First-principles data

According to r2SCAN, Ba3AgRu2O9 (P-3m1) has an average volume per atom of 14.0 Å³/atom. According to r2SCAN, Ni4CuAl5 (P4/mmm) has an average volume per atom of 11.9 Å³/atom. At the r2SCAN+rVV10 level, BaBi2S4 (Cmcm) shows an average volume per atom of 27.2 Å³/atom. At the r2SCAN level, Sc6Sn2ON (Fm-3m) shows an average volume per atom of 17.5 Å³/atom. At the r2SCAN level, LaNbN2 (Pnma) shows an average volume per atom of 14.1 Å³/atom. At the r2SCAN level, La2YS3 (I4/mmm) shows an average volume per atom of 24.1 Å³/atom. According to r2SCAN, FeIr (I41/amd) has an average volume per atom of 13.2 Å³/atom. According to r2SCAN+U+rVV10, TlCdMnBr5 (C2/c) has an average volume per atom of 31.9 Å³/atom. According to r2SCAN, Mg2Hf3Pt3 (P63/mcm) has an average volume per atom of 18.3 Å³/atom. According to r2SCAN+U+rVV10, LiMn3Br8 (R-3m) has an average volume per atom of 25.8 Å³/atom. At the r2SCAN level, Ba2Pd2Ga (Immm) shows an average volume per atom of 26.9 Å³/atom. At the r2SCAN level, PmAsO4 (I41/amd) shows an average volume per atom of 14.1 Å³/atom.